Simulation summary

Within PBEsol on HSE06 geometries, a hydrogen–lithium defect pair ($\mathrm{H_{i}}$–$\mathrm{Li_{Mg}}$) in periclase (MgO) (charge -1, spin 1/2, about C3v symmetry, nucleus: Mg with 1 H at 1.97 Å and 6 O at 2.10 to 2.14 Å, 1.97 Å from the atom with the most spin, mean of 3 alike) (remark: this charge is never the stable one) is found to have a quadrupole coupling eQVzz/h of ²⁵Mg of 0.93 MHz and a net spin on the atom (in its Voronoi cell) of 0.002 electrons.